- a-InGaZnO<sub>4</sub> (cooling rate 3 K/ps), O atom (bonded to 3 In and 1 Ga; 3.81 Å from the defect) at an O vacancy holding one H (charge -1; as H on metal; the missing O was bonded to 2 In and 1 Ga; nearest metals Ga at 1.5 Å, In at 1.8 Å, In at 2.3 Å, Zn at 3.1 Å and Zn at 3.2 Å): HSE06 on r2SCAN geometries (remark: such values missed their lab check; a learned potential made the glass; it may ionize in a larger cell; metals trap two of the electrons, and in HSE06 such forms are almost never as stable as charge +1) ¹⁷O quadrupole coupling C_Q (eQV_zz/h) -2.59 MHz
- c-elemental silicon, C<sub>Si</sub>–N<sub>i</sub>, charge 0, spin 1/2, about C1 symmetry: r2SCAN on HSE06 geometries integrated spin density summed over all C sites 0.03 electrons, integrated spin density summed over all N sites 0.02 electrons, integrated spin density summed over all Si sites 0.95 electrons
- amorphous SiO<sub>2</sub> with 4.1 OH/nm², reaction O-H* + MoO2Cl2 → O-MoO2Cl* + HCl at a full inhibitor layer of methanesulfonic acid (bound by MeSO3H + OH* → CH3SO3* + H2O; 3.4 per nm²), less one molecule per cell,, 1.45 nm² cell, gas at 10 Pa: transition-state theory on optB88-vdW//r2SCAN+rVV10 (remark: not checked against measurements; one patch of a glass that a learned potential made; the slab has a lower form; with estimated vibrations) Arrhenius activation energy E<sub>a</sub> with the adsorbed state as initial state, T = 400 °C 0.93 eV, lg(k/s⁻¹) for the reaction starting from the adsorbed state, 400 °C 4.6, log10 of the reverse rate constant in s⁻¹ at 400 °C 12.7, log10 of the probability of reaction per gas-surface collision at 400 °C -6.7
- gaseous TaCl2: r2SCAN-D4//PBE0-D3(BJ) (remark: a ground state's spin is unsure) spin-state splitting E<sub>BS</sub>-doublet − E<sub>quartet</sub> 16.4 kJ mol⁻¹
- nickel atom replacing molybdenum in a free-standing 2H-MoTe<sub>2</sub> monolayer: dielectric-dependent range-separated hybrid r2SCAN (remark: the defect holds the carrier little better than the perfect sheet does; such values missed their lab check) (-/2-) double acceptor level above the valence band 1.92 eV, (-/2-) double acceptor level below the conduction band -0.02 eV, (-1/-2) charge transition level relative to the vacuum level -3.48 eV
- gaseous Mo(CH2CHCH2)Cl(CO)2: ωB97X-D3(BJ) permanent dipole moment 4.40 D
- HfCl<sub>4</sub> on mixed F/NH-terminated β-Si<sub>3</sub>N<sub>4</sub>(0001), 6.0 F and 6.0 NH per nm², coverage 0.67 per nm², intact: RPA@PBEsol//r2SCAN+rVV10 (remark: not checked against measurements) adsorbate binding energy E<sub>b</sub> (more negative = stronger binding) -0.48 eV
- non-crystalline In–Ga–Zn oxide with [In]:[Ga]:[Zn] = 1:1:2, O atom (bonded to 2 In and 1 Ga; 3.72 Å from the defect) at interstitial H (charge +1; as a hydroxyl; nearest metals Ga at 2.4 Å, Zn at 2.5 Å, Zn at 2.6 Å, Zn at 2.8 Å and Ga at 2.9 Å): LAK on r2SCAN geometries (remark: such values missed their lab check; a learned potential made the glass; the sign means little, as η is near 1) ¹⁷O quadrupole coupling C_Q (eQV_zz/h) -3.82 MHz
- charge-compensated Gd/Ti co-doped polar orthorhombic HfO<sub>2</sub> (Pca2_1) with Gd on 6.25% and Ti on 3.12% of cation sites and vacancies on 1.56% of O sites, stress-free, one quasi-random Hf29Gd2TiO63 cell, single domain, axis 1 the long one and 3 along the polarization as counted from fluorite: r2SCAN+rVV10 (remark: not checked against measurements) d33 -1.6 pm/V, d31 -2.6 pm/V, d32 -1.7 pm/V, d15 -2.1 pm/V, d24 7.9 pm/V, effective d33,f of a film clamped by its substrate, along c -2.97 pm/V
- one Li atom on free-standing graphene with a Stone-Wales defect, where it lands: r2SCAN+rVV10 (remark: this method missed its lab check) normal distance to the central plane of the 2D layer 1.63 Å
- elementary step *NH → *H + *N on Ni(111): harmonic transition-state theory on RPBE//rev-vdW-DF2 decadic logarithm of the forward rate coefficient in s⁻¹ at 200 °C 0.5, decadic logarithm of the forward rate coefficient in s⁻¹ at 300 °C 2.8, decadic logarithm of the forward rate coefficient in s⁻¹ at 400 °C 4.4, log₁₀(k_−1/s⁻¹), reverse step, per site with θ = 1 for each reacting adsorbate, T = 300 °C 5.1
- non-crystalline In–Ga–Zn oxide with [In]:[Ga]:[Zn] = 4:2:3, Ga atom (bonded to 5 O; 3.95 Å from the defect) at an O vacancy (charge 0; the missing O was bonded to 3 In and 1 Zn; nearest metals In at 1.9 Å, In at 2.2 Å, Zn at 2.3 Å, In at 2.3 Å and Zn at 3.2 Å): HSE06 on r2SCAN geometries (remark: such values missed their lab check; a learned potential made the glass; it may ionize in a larger cell) C_Q(⁷¹Ga) -6.0 MHz